Simulation summary

At the MACE-MPA-0 (machine-learned potential) level, SnAl2C in R-3m shows a volume per atom of 16.2 Å^3/atom.
At the mTASK level, LiNaBi2S4 in P2/m shows an orientationally averaged effective hole mass (harmonic average) of 1.472 mₑ.